Compound & Symmetry & Theory & Remark & Magnetic moment per atom [μB/atom] \\
\hline
magnesium platinum germanide (MgPtGe) & P-62m, #189 & r2SCAN & - & 0.00 \\
EuSbO4 & P21/c & r2SCAN & the magnetic order is undecided & 1.00 \\
BaSr$_{2}$ONF & Pnma, #62 & HSE06 & - & 0.00 \\
FeAlCrO4 & P4122 & r2SCAN & - & 0.00 \\